- low-density a-InGaZnO4 model with ρ = 4.75 g·cm⁻³, O atom (neighbours Ga at 1.84 Å (which has 4 O), Zn at 2.02 Å (4 O), In at 2.09 Å (6 O)), defect-free, quenched sample 3: DFT (r2SCAN) (remark: not checked against measurements; a learned potential made the glass) initial-state O 1s core-level binding energy shift relative to the O average in the defect-free film -0.16 eV
- a-SiO2 with an OH site density of 4.1 sites/nm², HfCl4 adsorbed on a full inhibitor layer of bis(dimethylamino)dimethylsilane (bound by SiMe2(NMe2)2 + H* → SiC4H12N* + C2H7N; 2.1 per nm²), less one molecule per cell,, 1.45 nm² cell: r2SCAN+rVV10 (remark: not checked against measurements; one patch of a glass that a learned potential made; the reference layer relaxed to a lower form; the slab has a lower form) molecular adsorption energy, E(surface + molecule) − E(surface) − E(molecule) -1.16 eV
- reaction Ru(C2H5)Cp(CO)2* → RuCp(CO)2* + C2H5* on Ru(0001) precovered with 5.0 O per nm², 1.59 nm² cell: rev-vdW-DF2 r(Ru···C) of the scissile bond in the transition structure 2.52 Å, abs(ν_imag) at the TS, rigid slab 248 cm^-1, transition-state net Bader charge of the adsorbate -0.77 e, E_ZPE(TS) − E_ZPE(IS) -0.11 eV